Formula & Symmetry & System & Functional & Remark & Highest zone-center phonon [cm⁻¹] \\
\hline
Zr2PtAl3 & P3m1 & - & r²SCAN & without LO-TO splitting & 353 \\
In$_{2}$C$_{3}$N$_{6}$ & C2/m & +3% uniaxial strain along [100], other dimensions held & r²SCAN & without LO-TO splitting & 2105 \\